a-Al2O3 with a surface OH coverage of 7.2 per nm², reaction MoCl5 → MoCl4* + Cl* at a full inhibitor layer of hexanethiol (bound by HexSH + OH* → C6H13S* + H2O; 4.5 per nm²), less one molecule per cell,, at a gas pressure of 10 Pa, in a 1.11 nm² simulation cell by transition-state theory on rev-vdW-DF2//r2SCAN+rVV10 (remark: not checked against measurements; one patch of a glass that a learned potential made; the slab has a lower form; the top may be a constrained point on the way into the layer; with estimated vibrations) -> log10 of the surface reaction rate constant relative to the adsorbed state, k in s⁻¹, T = 400 °C 4.3
FSG (SiOF) with 7 at.% F (modeled as Si36F8O68), reaction Si-O + HCl → Si-Cl + H-O of one molecule with one Si-O bond, precursor state, intact molecule beside a representative 1.62 Å bond in a 142° Si–O–Si bridge, target Si bound to 4 O, departing O to 2 Si by r2SCAN+rVV10 (remark: the glass is a bond-switching model) -> distance of the departing oxygen atom from the attacked silicon atom 1.62 Å, Si–Cl distance (attacked atom to the molecule's Cl) 5.74 Å, r(Cl_mol···H_transferred) 1.29 Å, distance between the leaving O and the transferred H 5.73 Å
single Ir atom on suspended single-layer 1T-HfS2 with one V_S in the top face, adsorbed from above by r2SCAN+rVV10 (remark: this method missed its lab check) -> h above the central plane of the sheet 1.61 Å
gas-phase dissociative electron attachment e⁻ + Rh(CO)(PMe3) → Rh(PMe3)⁻ + CO by B2GP-PLYP-D3(BJ)//ωB97X-D3(BJ) (remark: not checked against measurements) -> thermochemical onset at 0 K 1.28 eV
monoclinic hafnium oxide, Ir_i center, net spin moment: 1 μB for charge 0, 0 μB for charge -1, metastable defect configuration for charge -1 by DD-r2SCAN (remark: one charge is never the lowest (negative U); such values missed their lab check) -> photon energy of vertical emission on electron capture at charge 0, if radiative 0.62 eV, optical ionization energy (vertical) for electron detrapping from charge -1 3.42 eV
Si(100)-(2×1), with one H on each dimer atom, then modified (H replaced by F: 3.4 per nm²), recoil ejection of F from the surface, kick along the outward normal to the F atom, which has 1 F-Si bond to the surface and is outermost, 1.18 nm² cell at 0 K by r2SCAN molecular dynamics (remark: this method missed its lab check on differences between elements' cohesive energies) -> recoil energy at the ejection threshold 6.71 eV, threshold recoil energy normalized to the frozen-atom removal energy 1.16
oxygen vacancy (V_O) close to the interface between amorphous Al2O3 and amorphous SiO2, 6.1 Å into the amorphous SiO2 from interface 1, total charge 0, reaction: among the atoms of Si-Si + H2, a step that breaks H-H and forms Si-H and Si-H by r2SCAN+rVV10 (remark: one path at one site in one model; a more direct path may be much lower; may include a change elsewhere in the stack; not checked against measurements) -> E_TS − E(site⁰) − E(H2, gas) 0.90 eV
bare amorphous InGaZnO4, O atom (in ClMoO2; bonded to Mo) of reacted MoO2Cl2 (split into ClMoO2 (on Ga and O) and Cl (on Zn)), coverage 0.86 per nm² by PBEsol ΔSCF on r2SCAN+rVV10 geometries (remark: not checked against measurements; one small patch, and a learned potential made the glass; other products may be lower; less sure, as electrons probably drifted into a level that the hole pulls down) -> E_B(O 1s) − E_B(O 1s, O bonded to Mo in MoO2Cl2 gas) -0.77 eV
chlorine interstitial (Cl_i) in amorphous In-Zn oxide with In:Zn = 1:1, for E_F at the CB minimum and ½Cl2 as the reservoir, at the position where Cl settles at charge -1 as chloride, with bond distances of 2.56 Å to Zn and of 2.62 and 2.80 Å to In by DFT-HSE06 (remark: a learned potential made the glass; not checked against measurements; one site in one model; includes a lasting rearrangement of the glass) -> defect formation energy, q = -1 -0.18 eV
self-trapped holes (a peroxide at charge +2) in amorphous In-Ga-Zn oxide (In:Ga:Zn = 10:1:1), on atoms within a few Å of an O site at the top of the valence band, originally bonded to Zn at 1.91 Å, In at 2.09 Å, In at 2.11 Å, Fermi level at the conduction band minimum, against the perfect film by HSE06 (relaxed in HSE06) (remark: a learned potential made the glass; not checked against measurements, and a related check on crystals missed; one site in one model; a lower form of another sort isn't counted) -> defect formation energy, q = +1 1.52 eV
hexagonal Os (osmium) (P6_3/mmc), O at a vacancy trap site, O coordinated by 3 Os, vacancy formation energy included, O from H2O releasing H2 by PBEsol on rescaled r2SCAN geometries (remark: not checked against measurements) -> heat of solution without zero-point correction 5.04 eV, E_sol incl. r2SCAN ZPE 4.84 eV
O(2×1)/Mo(110) with threefold-hollow adsorption at θ_O = 0.5, surface O atom (bonded to H and 2 Mo; donating an H bond to O; 0.5 Å above the adsorbate-free surface's top heavy atom) beside reacted HCOOH (split into CHO2 (on Mo) and H (on O)), at a coverage of 0.89/nm² by r2SCAN+rVV10 (remark: other products may be lower) -> bond length d(O-H) 0.97 Å, shortest O–Mo bond length 2.09 Å, largest bonded O–Mo distance 2.11 Å, hydrogen-bond distance from the donated H to the O acceptor 2.02 Å